Simulation summary

monoclinic Ba₂SiSe₂S₂ (P2₁/m, No. 11) by DFT (LDA) (remark: doubtful: it includes the strain energy of another functional's geometry) -> formation energy per atom -1.58 eV/atom